Simulation summary

wurtzite GaN, manganese on the gallium site next to a vacancy on the gallium sublattice ($\mathrm{Mn_{Ga}}$–$\mathrm{V_{Ga}}$), charge -2, spin 3/2, about Cs symmetry, nucleus: Ga with 4 N at 1.85 to 1.98 Å, 3.17 Å from the atom with the most spin, mean of 2 alike | DD-PBE0 on HSE06 geometries (remark: may be spin-contaminated; the isotropic part lacks core polarization) | isotropic ⁶⁹Ga hyperfine coupling a: 21.7 MHz | axial ⁶⁹Ga hyperfine coupling b (A∥ = a + 2b): 1.41 MHz